- Ba8PN3I4 (R-3m): r²SCAN+rVV10 mean Bader charge (Ba) 1.33 e, mean Bader charge (P) -1.81 e, mean Bader charge (N) -1.88 e, mean Bader charge (I) -0.80 e